bare W(110), reaction Al(iBu)3 → Al(iBu)2* + iBu* (Al(iBu)3 = triisobutylaluminium) at a full inhibitor layer of aniline (bound by aniline → C6H6N* + ½ H2; 2.7 per nm²), 1.48 nm² cell; r2SCAN+rVV10 (remark: an unconfirmed saddle); reacting Al-C distance at the transition state: 2.96 Å; reacting Al-W distance at the transition state: 2.90 Å; reacting C-W distance at the transition state: 2.37 Å
clean (111) facet of Cu, reaction Mo(PhEt)2 → MoC8H10* + C8H10* (Mo(PhEt)2 = bis(ethylbenzene)molybdenum), 1.48 nm² surface unit cell, gas-phase pressure of 10 Pa; transition-state theory on rev-vdW-DF2//r2SCAN+rVV10 (remark: this method missed its lab check on sticking probabilities; a structure isn't fully relaxed; crowded by its periodic images; the adsorbed molecule is an ion; the path was followed in a higher electronic state; the saddle may be that of another motion; with estimated vibrations); log10 of the forward rate per site in s⁻¹, ignoring the reverse reaction (250 °C): -3.2
hydroxylated m-HfO2(-111) (2.3 terminal OH/nm², 2.3 bridging OH/nm²), reaction HfCp(NMe2)3 → Hf(C5H5)(NMe2)2* + NMe2* (HfCp(NMe2)3 = (cyclopentadienyl)tris(dimethylamido)hafnium), 1.31 nm² surface unit cell, gas-phase pressure of 10 Pa; transition-state theory on HSE06-D3(BJ)//r2SCAN+rVV10 (remark: r2SCAN+rVV10 missed its lab check on sticking probabilities; the product can fall back, so it assumes a further step that takes 1 s; with estimated vibrations); log10 of the net rate per site in s⁻¹, ignoring competing reactions (150 °C): 4.1; log10 of the net rate per site in s⁻¹, ignoring competing reactions (250 °C): 4.0; log10 of the net rate per site in s⁻¹, ignoring competing reactions (350 °C): 2.4; log10 of the net rate per site in s⁻¹, ignoring competing reactions (450 °C): -0.4
amorphous SiO2 with 4.1 OH per nm², reaction O-[C3H9Si]* + AlH3(NMe3) → O-AlH2(NMe3)* + [C3H9Si]H (AlH3(NMe3) = trihydrido(trimethylamine)aluminium) at a full inhibitor layer of (dimethylamino)trimethylsilane (bound by SiMe3(NMe2) + H* → SiC3H9* + C2H7N; 2.8 per nm²), 1.45 nm² cell; rev-vdW-DF2//r2SCAN+rVV10 (remark: not checked against measurements; one patch of a glass that a learned potential made; the slab has a lower form); transition-state energy (relative to the separated reactants): 0.71 eV; activation barrier (from the adsorbed state): 1.10 eV; reaction energy (from the separated reactants to the adsorbed products): -0.34 eV; reaction energy (from the separated reactants to the separated products): -0.47 eV